First-principles data

1. product complex of the gas-phase ligand exchange Ir(hfac)(CO)2 + AlCl3 → IrCl(CO)2 + Al(hfac)Cl2, singlet; hfac: hexafluoroacetylacetonate: ωB97X-D3(BJ) Ir–O distance (bond broken in the reaction) 4.70 Å, Mayer bond index of the Ir-O bond that the reaction cleaves 0.00, Al–Cl distance (bond broken in the reaction) 2.32 Å, Mayer bond index of the Al-Cl bond that the reaction cleaves 0.67, d(Ir–Cl) for the bond formed by the reaction 2.37 Å, Mayer bond order for the iridium–chlorine bond established in the course of the reaction 0.51